Within r2SCAN+rVV10, the cesium mercury chloride Cs$_{3}$HgCl$_{5}$ (Pnma) is found to have a valence-band separation E$_{v1}$ − E$_{v2}$ of 0.00 eV.

Within r2SCAN+rVV10, the erbium nickel iodide Er$_{6}$NiI$_{10}$ (P$\bar{1}$) is found to have a valence-band separation E$_{v1}$ − E$_{v2}$ of 0.09 eV.

Within DFT (r2SCAN), the lanthanum vanadium nitride LaVN$_{3}$ (P1) is found to have a valence-band separation E$_{v1}$ − E$_{v2}$ of 0.58 eV.

La$_{2}$Te$_{2}$S (Cmc2$_{1}$) was studied in r2SCAN+rVV10, where its valence-band separation E$_{v1}$ − E$_{v2}$ equals 0.00 eV.

Within DFT (r2SCAN), RbV3O6(SeO3)2 (P63) is found to have a valence-band separation E$_{v1}$ − E$_{v2}$ of 0.00 eV.

SeF (P1) was studied in r2SCAN+rVV10, where its valence-band separation E$_{v1}$ − E$_{v2}$ equals 0.42 eV.

C$_{12}$H$_{16}$INO$_{2}$S (P2$_{1}$) was studied in r2SCAN+rVV10, where its valence-band separation E$_{v1}$ − E$_{v2}$ equals 0.00 eV.

C2H6KN4O4P (Fdd2) was studied in r2SCAN+rVV10, where its valence-band separation E$_{v1}$ − E$_{v2}$ equals 0.00 eV.

the lanthanum technetium oxide La$_{2}$TcO$_{5}$ (I4/m) was studied in DFT (r2SCAN), where its valence-band separation E$_{v1}$ − E$_{v2}$ equals 0.00 eV.

Within DFT (r2SCAN), strontium nitride hydride (Fd$\bar{3}$m) is found to have a valence-band separation E$_{v1}$ − E$_{v2}$ of 0.00 eV.

the calcium lanthanum titanium oxide CaLa$_{2}$TiO$_{6}$ (R$\bar{3}$) was studied in DFT (r2SCAN), where its valence-band separation E$_{v1}$ − E$_{v2}$ equals 0.18 eV.

Within r2SCAN+rVV10, the strontium tin telluride SrSn$_{3}$Te$_{4}$ (P4/mmm) is found to have a valence-band separation E$_{v1}$ − E$_{v2}$ of 0.30 eV.

Within r2SCAN+rVV10, Cs$_{6}$AuH$_{3}$Br$_{2}$ (C2/m) is found to have a valence-band separation E$_{v1}$ − E$_{v2}$ of 0.04 eV.

YP7 (P21/c) was studied in DFT (r2SCAN), where its valence-band separation E$_{v1}$ − E$_{v2}$ equals 0.00 eV.

Si (P2221) was studied in DFT (r2SCAN), where its valence-band separation E$_{v1}$ − E$_{v2}$ equals 0.19 eV.

the cesium strontium niobium oxide Cs$_{2}$SrNb$_{2}$O$_{7}$ (C2/m) was studied in DFT (r2SCAN), where its valence-band separation E$_{v1}$ − E$_{v2}$ equals 0.00 eV.